Computed values

hexagonal Co (cobalt) (P6_3/mmc), unsupported nanowire of diameter 0.86 nm with its axis along [10-10], made, periodic cell containing 24 atoms by PBEsol -> N_broken/N_bulk for bonds no longer than 2.92 Å in the ideal cut 27 %, ratio of undercoordinated to total atoms Nuc/N_tot for the ideal bulk truncation 75 %
cubic Al (aluminum) (Fm-3m), unsupported nanowire of diameter 0.75 nm with its axis along [111], made, periodic cell containing 19 atoms by r2SCAN -> N_broken/N_bulk for bonds no longer than 3.38 Å in the ideal cut 37 %, ratio of undercoordinated to total atoms Nuc/N_tot for the ideal bulk truncation 95 %